Calculated properties

MgAu2Ga [P63/mmc], Al substituting for Ga, 1 in 8 | r2SCAN | electronic DOS in a window of about ±0.4 eV centered on the Fermi energy 0.201 states/eV per atom
MgScNi [P-62m], (10-10) surface, 18.2 Å film | PBEsol | electron work function 3.4 eV